Compound	Space group	Case	Theory	Remark	Result
As2 Bi1 S4	P1	-	perturbation theory (r2SCAN)	-	electronic permittivity, as AMSET was given it 9.5
1T-TiSe2	P-3m1	(0001) surface	r2SCAN	-	work function 5.52 eV
RaCu2O3	Cmmm	temperature: 300, mass of: Ra, mass: 87.6	Boltzmann equation in r2SCAN+U, with Ra's mass set to 87.6	without scattering by spins	lattice thermal conductivity along b at 300 K by the Boltzmann equation in r2SCAN+U, with one element's mass changed 6.88 W/(m K); lattice thermal conductivity along c at 300 K by the Boltzmann equation in r2SCAN+U, with one element's mass changed 3.52 W/(m K)
Ga2 Se5	C2/c	-	r2SCAN	-	formation energy -0.48 eV per atom